First-principles data

Q: What does r²SCAN with HSE06's shift give for glassy Sb$_{19}$Ge$_{16}$S$_{43}$Te$_{22}$ (remark: a learned potential made the glass)?
A: The refractive index at 1550 nm is 2.958.

Q: What does HSE06 hybrid DFT give for amorphous Si72Sc28 oxynitride with 9% N (remark: a learned potential made the glass)?
A: The calculated electronic gap counting tail states is 4.58 eV.

Q: What does r²SCAN with HSE06's shift give for glassy Ge$_{30}$Sb$_{13}$As$_{12}$Te$_{45}$ (remark: a learned potential made the glass)?
A: The refractive index at 1550 nm is 4.871.

Q: What does r2SCAN meta-GGA give for amorphous Si27Ge25P11Te37 (remark: a learned potential made the glass)?
A: The DC dielectric constant is 22.3.

Q: What does r²SCAN with HSE06's shift give for amorphous In65Ge22Zn13 oxide (remark: a learned potential made the glass)?
A: The refractive index at 633 nm is 2.040.

Task: estimate the r²SCAN+rVV10 result for glassy Sb$_{30}$Te$_{70}$ (remark: a learned potential made the glass).
Answer: mass per unit volume 5.888 g/cm^3, Young modulus 20.9 GPa and energy of formation ΔE$_f$ 0.0226 eV atom⁻¹

Q: What does r2SCAN meta-GGA give for glassy 45.5In$_2$O$_3$–48.5ZnO–6.1Al$_2$O$_3$ (mol%) (remark: a learned potential made the glass)?
A: The DC dielectric constant is 14.4.

Q: What does r²SCAN+rVV10 give for glassy 50.4Al$_2$O$_3$–36.1HfO$_2$–13.5TiO$_2$ (mol%) (remark: a learned potential made the glass)?
A: The mass per unit volume is 5.200 g/cm^3, the Young modulus is 161 GPa, the average cation coordination is 5.22, the average distance between bonded atoms is 1.916 Å and the energy of formation ΔE$_f$ is -3.36 eV atom⁻¹.

Q: What does r²SCAN with HSE06's shift give for glassy 84.4SnO$_2$–15.6In$_2$O$_3$ (mol%) (remark: a learned potential made the glass)?
A: The calculated band gap energy by the Tauc method is 2.06 eV and the refractive index at 633 nm is 2.123.

Task: estimate the r2SCAN meta-GGA result for glassy Sb$_{33}$Ge$_{17}$S$_{50}$ (remark: a learned potential made the glass).
Answer: DC dielectric constant 17.4

Q: What does r²SCAN with HSE06's shift give for amorphous Si30S36Te34 (remark: a learned potential made the glass; this method failed a lab check: Tauc gap, between like materials)?
A: The calculated band gap energy by the Tauc method is 1.46 eV.

Task: estimate the r²SCAN with HSE06's shift result for glassy Ge$_{22}$Se$_{42}$S$_{27}$Te$_9$ (remark: a learned potential made the glass; this method failed a lab check: Tauc gap, between like materials).
Answer: calculated band gap energy by the Tauc method 1.68 eV

Q: What does r²SCAN+rVV10 give for amorphous Si52La25Zr23 oxynitride with 12% N (remark: a learned potential made the glass)?
A: The mass per unit volume is 4.332 g/cm^3, the Young modulus is 96.2 GPa, the average cation coordination is 5.30, the average distance between bonded atoms is 2.084 Å and the energy of formation ΔE$_f$ is -3.09 eV atom⁻¹.

Task: estimate the r²SCAN+rVV10 result for glassy 66.7SnO$_2$–24.7In$_2$O$_3$–8.7Ga$_2$O$_3$ (mol%) (remark: a learned potential made the glass).
Answer: mass per unit volume 6.574 g/cm^3, Young modulus 118 GPa, average cation coordination 5.69, average distance between bonded atoms 2.084 Å and energy of formation ΔE$_f$ -1.80 eV atom⁻¹

Task: estimate the r2SCAN meta-GGA result for glassy Ge$_{50}$Se$_{50}$ (remark: a learned potential made the glass).
Answer: DC dielectric constant 20.0

Q: What does r2SCAN meta-GGA give for glassy Al$_{0.57}$Hf$_{0.43}$O$_{1.247}$N$_{0.312}$ (remark: a learned potential made the glass)?
A: The DC dielectric constant is 15.5.

Q: What does r2SCAN meta-GGA give for glassy 68.1Ta$_2$O$_5$–23.5GeO$_2$–8.4TiO$_2$ (mol%) (remark: a learned potential made the glass)?
A: The DC dielectric constant is 16.1.

Task: estimate the r²SCAN with HSE06's shift result for amorphous Sb34Te58S8 (remark: a learned potential made the glass; this method failed a lab check: Tauc gap, between like materials).
Answer: calculated band gap energy by the Tauc method 0.758 eV

Q: What does r²SCAN+rVV10 give for glassy 61.3Ta$_2$O$_5$–31.9HfO$_2$–6.7La$_2$O$_3$ (mol%) (remark: a learned potential made the glass)?
A: The mass per unit volume is 7.717 g/cm^3, the Young modulus is 85.6 GPa, the average cation coordination is 5.86, the average distance between bonded atoms is 2.044 Å and the energy of formation ΔE$_f$ is -3.21 eV atom⁻¹.

Task: estimate the r2SCAN meta-GGA result for glassy 68Nb$_2$O$_5$–32La$_2$O$_3$ (mol%) (remark: a learned potential made the glass).
Answer: DC dielectric constant 21.4

Task: estimate the r²SCAN+rVV10 result for glassy Si$_{29}$In$_{14}$Te$_{38}$Se$_{19}$ (remark: a learned potential made the glass).
Answer: mass per unit volume 4.450 g/cm^3, Young modulus 21.3 GPa, mean coordination number ⟨r⟩ 2.77, average distance between bonded atoms 2.541 Å and energy of formation ΔE$_f$ -0.176 eV atom⁻¹

Task: estimate the r²SCAN with HSE06's shift result for amorphous In59Sn18Zn18Ga5 oxide (remark: a learned potential made the glass).
Answer: refractive index at 633 nm 2.137

Task: estimate the r2SCAN meta-GGA result for glassy Al$_{0.73}$La$_{0.27}$O$_{1.091}$N$_{0.273}$ (remark: a learned potential made the glass).
Answer: DC dielectric constant 13.5

Q: What does r2SCAN meta-GGA give for amorphous In20Ge17Se57Te6 (remark: a learned potential made the glass)?
A: The DC dielectric constant is 14.8.

Task: estimate the r2SCAN meta-GGA result for glassy 85.1HfO$_2$–12.3ZrO$_2$–2.6La$_2$O$_3$ (mol%) (remark: a learned potential made the glass).
Answer: DC dielectric constant 21.0

Q: What does r²SCAN with HSE06's shift give for glassy Ge$_9$Te$_{77}$Se$_{14}$ (remark: a learned potential made the glass; this method failed a lab check: Tauc gap, between like materials)?
A: The calculated band gap energy by the Tauc method is 0.619 eV.

Task: estimate the r²SCAN with HSE06's shift result for glassy 64.9HfO$_2$–18.9La$_2$O$_3$–16.2Al$_2$O$_3$ (mol%) (remark: a learned potential made the glass).
Answer: calculated band gap energy by the Tauc method 5.59 eV and refractive index at 633 nm 1.997

Task: estimate the r²SCAN+rVV10 result for glassy 30.7Nb$_2$O$_5$–52.3GeO$_2$–17TiO$_2$ (mol%) (remark: a learned potential made the glass).
Answer: mass per unit volume 3.973 g/cm^3, Young modulus 59.1 GPa, average cation coordination 4.85, average distance between bonded atoms 1.866 Å and energy of formation ΔE$_f$ -2.46 eV atom⁻¹

Task: estimate the r²SCAN with HSE06's shift result for amorphous Sb19Te81 (remark: a learned potential made the glass; this method failed a lab check: Tauc gap, between like materials).
Answer: calculated band gap energy by the Tauc method 0.599 eV

Task: estimate the r2SCAN meta-GGA result for a-Co$_{83}$B$_{12}$Ga$_5$ (remark: a learned potential made the glass).
Answer: mass per unit volume 8.562 g/cm^3, mean coordination number ⟨r⟩ 12.2, average distance between bonded atoms 2.450 Å and energy of formation ΔE$_f$ 0.0572 eV atom⁻¹

Q: What does r²SCAN+rVV10 give for glassy 52.9ZnO–14.9In$_2$O$_3$–17.2SiO$_2$–14.9MgO (mol%) (remark: a learned potential made the glass)?
A: The mass per unit volume is 5.176 g/cm^3, the Young modulus is 102 GPa, the average cation coordination is 4.60, the average distance between bonded atoms is 2.002 Å and the energy of formation ΔE$_f$ is -2.04 eV atom⁻¹.

Q: What does r²SCAN with HSE06's shift give for glassy Si$_{0.81}$Ca$_{0.19}$O$_{1.385}$N$_{0.284}$ (remark: a learned potential made the glass)?
A: The calculated band gap energy by the Tauc method is 5.84 eV and the refractive index at 633 nm is 1.635.